Computed values

According to r2SCAN+rVV10, a two-layer HfSe3 slab (remark: this method failed a lab check: work of separation) has a work of separation of 0.331 J/m².
At the r2SCAN+rVV10 level, delafossite PtCoO2(0001)/AuCu3-type TmIn3(111), lattice match 2 shows a work of separation of 4.75 J/m², a shortest distance across of 2.48 Å and a contact potential of 1.24 eV.
According to r2SCAN+rVV10, hexagonal NbN(10-10)/cubic Li2S(111) (remark: this method failed a lab check: work of separation) has a work of separation of 0.422 J/m².
According to r2SCAN+rVV10, fluorite ThO2(110)/cubic GaP(110) has a work of separation of 1.38 J/m², a shortest distance across of 1.96 Å and an interface dipole of -3.26 eV.
According to r2SCAN+rVV10, cubic NiMnSb(100)/tetragonal CoPt(001) has a work of separation of 3.30 J/m², a shortest distance across of 2.30 Å and a contact potential of -0.515 eV.
At the r2SCAN+rVV10 level, P63/mmc Mg(10-11) on Pca21 ZrO2(110), fit 3 (remark: this method failed a lab check: work of separation) shows a work of separation of 1.31 J/m².
At the r2SCAN+rVV10 level, monoclinic Pd7Se2(100)/rhombohedral Ti5Al2C3(0001) shows a work of separation of 4.46 J/m², a shortest distance across of 2.43 Å and a contact potential of 0.212 eV.
According to r2SCAN+rVV10, fcc Au(110)/cubic Sc4C3(110) (remark: this method failed a lab check: work of separation) has a work of separation of 3.24 J/m².